Computed values

Al2Pt9Mg in P4/mmm, neutral vacant Pt site (site 1 of 4), periodic cell with 48 atoms; r2SCAN; average nearest-neighbor outward relaxation at the defect site -0.039 Å; maximum displacement of a host atom from its unrelaxed position 0.109 Å